DFT results

formula; system; theory; remark; BE(Cu 2p3/2) relative to the Fermi edge with single-line experimental calibration [eV]; XPS chemical shift of Cu 2p3/2 from the substrate component [eV]; Cu 2p3/2 BE shift from the substrate line (initial-state part only) [eV]; final-state component of the Cu 2p3/2 CLS (referenced to the substrate line) [eV]
pristine copper (110) substrate; "surface Cu atom (bonded to 7 Cu, and to C of the adsorbate; 0.1 Å above the adsorbate-free surface's top heavy atom) beside the adsorbed product of the step AlMe3 → AlMe2* + Me*, coverage 0.93 per nm²"; r2SCAN ΔSCF on r2SCAN+rVV10 geometries; "its lab check passed, but had no case like this; the product may have lower forms"; 932.52; -0.28; -0.39; 0.11